ScMnPt2 (space group I4/mmm); r²SCAN; formation enthalpy: -1.01 eV/atom
chalcopyrite silver aluminum selenide; r2SCANh; formation enthalpy: -0.79 eV/atom
BiAlSe3 (space group Ama2); r2SCAN+rVV10; formation enthalpy: -0.69 eV/atom
BaGaN (space group C2/m); r²SCAN; formation enthalpy: -0.63 eV/atom
LuGaO3 (space group P63cm); r²SCAN; formation enthalpy: -2.97 eV/atom
Ca4Zr3IrV8O32 (space group C2); r²SCAN; formation enthalpy: -2.82 eV/atom
Y2Co2Al (space group Immm); r2SCAN+rVV10; formation enthalpy: -0.26 eV/atom
TaNi2Ru (space group Cmcm); r²SCAN; formation enthalpy: -0.32 eV/atom
Rh5Ge2Si (space group Pbam); r²SCAN; formation enthalpy: -0.58 eV/atom
SrGeTeO6 (space group P312); HSE06; formation enthalpy: -1.84 eV/atom
thallium(III) sulfide (Tl2S3) (space group P61); r²SCAN; formation enthalpy: -0.15 eV/atom
Li4V5O10 (space group P1); r2SCAN+U; formation enthalpy: -2.46 eV/atom
ScNbNi2Sn2 (space group I-42d); r²SCAN; formation enthalpy: -0.59 eV/atom
D019 Ti3Ga (space group P63/mmc); r²SCAN; formation enthalpy: -0.35 eV/atom
CsLuCdTe3 (space group Cmcm); HSEsol; formation enthalpy: -1.22 eV/atom
Sb3Te2 (space group P-3m1); PBEsol; formation enthalpy: -0.08 eV/atom
Mg2P2Se6 (space group R-3); HSE06+D3; formation enthalpy: -0.73 eV/atom
Sr3In2P4 (space group Pnnm); r2SCAN+rVV10; formation enthalpy: -1.03 eV/atom
Th3Ni3As4 (space group I-43d); r²SCAN; formation enthalpy: -1.17 eV/atom
K3SnTe3 (space group P21/c); r2SCAN+rVV10; formation enthalpy: -0.99 eV/atom
SbO2 (space group Pnna); r²SCAN; formation enthalpy: -1.49 eV/atom; vs measured: Sb2O4 (phase not stated): formation enthalpy = -213 kcal/mol (298 K)
Na2Mg(CO3)2 (space group R-3); r2SCAN+rVV10; formation enthalpy: -2.08 eV/atom
HoSBr (space group Pmmn); optB86b-vdW; formation enthalpy: -2.07 eV/atom
MgHg12Cd11O24 (space group C2/m); r2SCANh; formation enthalpy: -0.90 eV/atom
zinc pyroarsenate (Zn2As2O7) (space group C2/m); r²SCAN; formation enthalpy: -1.46 eV/atom
La4Zr3O12 (space group R-3); r²SCAN; formation enthalpy: -3.75 eV/atom
CdGaSbS (space group Pmn21); r2SCAN+rVV10; formation enthalpy: -0.48 eV/atom
Y4AgS2 (space group I4/mmm); r²SCAN; formation enthalpy: -1.35 eV/atom
Zr7Ta8ZnC16 (space group P-1); r²SCAN; formation enthalpy: -0.75 eV/atom
YPdGa3 (space group Pm-3m); r2SCAN+rVV10; formation enthalpy: -0.70 eV/atom
SnSb2O6 (space group Pnma), treated as non-magnetic; r²SCAN; formation enthalpy: -1.44 eV/atom
GdCo3Ga2 (space group P6/mmm); r²SCAN; formation enthalpy: -0.29 eV/atom